DFT results

| crystal | space group | system | functional | computed paramagnetic-state gap in the dynamical mean-field theory calculation of optical properties [eV] | reflectivity at 633 nm (DMFT) [%] |
|---|---|---|---|---|---|
| tau-manganese aluminum | P4/mmm | double counting: fixed, kelvin: 600, wavelength: 633 | r²SCAN+DMFT at 600 K with a fixed double counting | 0.0 | 52 |